| formula | case | functional | remark | free-surface segregation energy from a substitutional site in bulk W (negative if bound) (solute at its most stable site on either fracture surface) [eV] |
|---|---|---|---|---|
| P at the Σ9 (114)[1-10] symmetric tilt grain boundary in bcc W | one solute atom per 0.85 nm² | r2SCAN | not checked against measurements | -4.49 |